P substituting for Cu at the metastable form of the coincidence interface of Al-terminated θ-CuAl2(001) with N-terminated WC-type TaN(0001), substituting on the most open Cu site, one solute atom per 1.08 nm², matched at 3:15 surface cells, rotated by 15°, TaN strained by 0.1% and -3.7%; r2SCAN (remark: not checked against measurements; an idealized interface, with no sites tried inside the TaN; the clean interface may be only metastable; a lower structure may exist); impurity segregation energy with respect to a substitutional lattice site in bulk CuAl2 (negative if bound): -0.72 eV
Co substituting for Al at the coincidence interface of Al-terminated θ-CuAl2(001) with two sheets of graphene, one solute atom per 1.08 nm², matched at 3:20 surface cells, rotated by 15°, graphene strained by 3.5% and -0.4%; RPBE+D4 (remark: not checked against measurements; an idealized interface, with no sites tried inside the graphene; its dispersion energy is unsure; its electronic state is unsure); segregation energy at the most stable site, relative to a substitutional site in bulk CuAl2 (negative = favorable segregation): -0.14 eV